Calculated properties

Calculations on COOH on Cp-precovered Ir(111) (1.9 Cp/nm²) (1.61 nm² cell) with rev-vdW-DF2 (remark: the layer has a lower arrangement that the search missed) yield a shortest interfacial O–Ir bond, adsorbate O to surface Ir of 2.23 Å, a shortest interfacial C–Ir bond, adsorbate C to surface Ir of 1.98 Å, a longest intra-adsorbate O-C bond length of 1.35 Å and an O-H bond length of the adsorbed species of 0.98 Å.

Calculations on C on O's site next to Ga on Zr's site in monoclinic ZrO2 in P21/c (charge 0, spin 1/2, on the O site with 3 Zr at a mean 2.09 Å, about C1 symmetry, nucleus: O with 4 Zr at 2.13 to 2.36 Å, 2.81 Å from the atom with the most spin) with DD-PBE0 on HSE06 geometries (remark: this charge is never the stable one) yield a Fermi contact hyperfine coupling a_iso of ¹⁷O of -9.26 MHz, a ¹⁷O anisotropic hfi parameter (A∥ − a)/2 of -2.59 MHz, a nuclear quadrupole coupling constant of ¹⁷O of -1.10 MHz and an integrated spin magnetization in the atom's Voronoi volume of 0.018 electrons.

With DFT-HSE06, we obtain for the Mg_B-O_N complex in hexagonal boron nitride (at the measured lattice, charge +1, spin 1/2, about Cs symmetry, nucleus: O with 2 B at 1.41 Å and 1 Mg at 1.95 Å, part of the defect, 2.78 Å from the atom with the most spin) a Fermi contact hyperfine coupling a_iso of ¹⁷O of 5.36 MHz, a ¹⁷O anisotropic hfi parameter (A∥ − a)/2 of 0.28 MHz, a nuclear quadrupole coupling constant of ¹⁷O of -5.47 MHz, an electric field gradient asymmetry parameter of 0.84, an integrated spin magnetization in the atom's Voronoi volume of 0.000 electrons and a site-projected net spin of s character (PAW sphere) of -0.001 electrons.

Calculations on an F atom (bonded to Ta; accepting an H bond from O; one of 3 alike) of intact adsorbed TaF5 on OH-terminated m-HfO2(-111) (terminal OH: 2.3 nm⁻², bridging OH: 2.3 nm⁻²) (coverage 0.76 per nm²) with r²SCAN on r²SCAN+rVV10 geometries (remark: partly dissociated, with a bond stretched by over 18%; a bond of the surface opens) yield a ground-state partial charge on F from Bader analysis of -0.67 e, a Bader charge on F in the core-hole state, including the charge of the hole of 0.04 e, a number of electrons gained by the adsorbate on core-hole formation from Bader analysis, which overestimates the charge transfer of 0.24 and an initial-state F 1s CLS range over like atoms (max − min) of 0.06 eV.

With r²SCAN+rVV10, we obtain for anatase TiO2 with 1 Dy for Ti and 1 Ta for Ti in 16 formula units (lowest arrangement found, stress-free, space group P1, the ideal anatase cell's axes a ≤ b) (remark: not checked against measurements; the cell is polar, so this may be a frozen ferroelectric's response; includes local shifts around the defects) a P_ion (formal charges) of 2.3 μC/cm².

With DFT-r2SCAN, we obtain for an H atom (neighbours Ga at 1.63 Å (which has 3 O), Ga at 1.82 Å (4 O); nearest O at 2.50 and 2.65 Å) at an O vacancy holding two H (charge +2; as one H on metal and a hydroxyl; the missing O was bonded to 3 Ga and 1 Zn; nearest metals Ga at 1.8 Å, Ga at 2.0 Å, Ga at 2.4 Å, Zn at 2.7 Å and Ga at 3.5 Å) in amorphous indium gallium zinc oxide with an atomic ratio of In:Ga:Zn = 1:4:1 (remark: such values missed their lab check, which had only other elements; a learned potential made the glass) a ²H QCC (C_Q) of 0.083 MHz and a quadrupolar asymmetry parameter ηQ of 0.20.

With r²SCAN+rVV10, we obtain for the etch step (*Ge)GeF3 + Br(g) → *Ge• + GeBrF3(g) (Br• breaking the last Ge-Ge back bond; once the site has reacted with 2 F2) on Ge(100) 2×1 with both atoms of every dimer bearing one F (1.28 nm² cell) (remark: its electronic state is in doubt; the saddle covers only a later part of the step; without the halogen atom's spin-orbit coupling) a zero-point energy correction to the transition-state energy, relative to the separated reactants of 0.01 eV.

Calculations on the removal of one surface atom as SiBr4(g) on initially bare Si(111), with adatoms and rest atoms (2×2), after adsorbing 7.8 Br per nm² (1.53 nm² cell) with RPBE//r²SCAN+rVV10 (remark: not checked against measurements; a rebuilt layer, which a real surface needn't reach; an upper bound) yield a ΔE_removal at the most favorable site found, with any ligands drawn from the surface of 2.51 eV.

With LAK with a full core hole on r²SCAN geometries, we obtain for the mean spectrum of 8 random O atoms in amorphous In-Zn oxide (In:Zn = 2:1) (defect-free, quenched sample 4, 1 eV broadening, energy scale calibrated to ZnO's measured peak) (remark: such values missed their lab check; a learned potential made the glass) an O K-edge absorption onset at a cross section of 0.25 Mb of 531.51 eV, an E_centroid (O K-edge XAS, 528–548 eV) of 538.26 eV, an energy position of peak 1 of 2 in the O K-edge X-ray absorption near-edge structure of 533.4 eV and an O K-edge XAS peak position (peak 2 of 2) of 537.9 eV.

With LAK on r²SCAN geometries, we obtain for an H atom (neighbours In at 1.76 Å (which has 3 O), In at 1.99 Å (5 O); nearest O at 2.53 and 2.69 Å) at an O vacancy holding one H (charge +1; as H on metal; the missing O was bonded to 3 In and 1 Ga; nearest metals In at 2.5 Å, In at 2.5 Å, In at 2.7 Å, Ga at 2.7 Å and In at 3.0 Å) in amorphous In-Ga oxide (In:Ga = 1:1) (remark: such values missed their lab check, which had only other elements; a learned potential made the glass; includes a lasting rearrangement of the glass) a ²H QCC (C_Q) of 0.067 MHz and a quadrupolar asymmetry parameter ηQ of 0.31.

Calculations on the etch reaction SrF2(s) + HI(g) → SrFI(g) + HF(g) of SrF2 bulk phase in Fm-3m with HSE06-D3(BJ)//r²SCAN+rVV10 (remark: only r2SCAN+rVV10 has a lab check's verdict) yield an overall reaction energy per atom removed of 4.02 eV.

With HSE06-D3(BJ)//r²SCAN+rVV10, we obtain for the etch step (*N)Si(OH)3 + H2O(g) + H2O(g) → *NH + H2O(g) + Si(OH)4(g) (H2O breaking the last Si-N back bond, with a second H2O as the proton's relay; once the site has reacted with 2 H2O; the site also has a dative bond to *NH2) on β-Si3N4(10-10) (NH2: 4.5 nm⁻², NH: 4.5 nm⁻²) (1.32 nm² cell) (remark: not checked against measurements) an energy of co-adsorption of both molecules prior to reaction (exothermic negative) of -1.32 eV, an E(separated products) − E(separated reactants) of -0.09 eV, a ΔE (separated reactants → adsorbed products) of -1.68 eV and an E_des (both gaseous products together) of 1.60 eV.